First-principles data

LiAg₂ [P3̄m1, #164], (0001)-oriented surface, 13.7 Å thick layer by optB88-vdW -> work function φ 4.30 eV
GaAl2AsSb2 [P3m1], (11-20) surface, 8.6 Å film by DFT (PBE) -> E_surf 0.49 J/m²
Fe₂SeS, nanosheet by DFT-LDA (remark: doubtful: the cell and its end members may not have kept one structure) -> ΔE_mix vs. isostructural 2D FeS and 2D FeSe -5.798 meV per atom
BiSb₅Se₂Te₇ [Cm, #8] by rev-vdW-DF2 -> formation energy per atom -0.17 eV per atom